Crystal, Space group, System, Method, Remark, Result
CaVB4, P6/mmm, -, r2SCAN-L, -, formation energy from the elements -0.5 eV atom⁻¹
TiVCr4, F-43m, -, MS-PBEl, -, mean atomic volume 13 Å3/atom
MnCN2 (manganese carbodiimide), R-3m, -, r²SCAN, -, mean atomic volume 11 Å3/atom
CaMg2Ag2, I4/mmm, biaxially strained by -1% in the (100) plane, HSE, "doubtful: the k-mesh, or the interpolation on it, may be too coarse; without LO-TO splitting", top zone-centre optical mode 263 cm^-1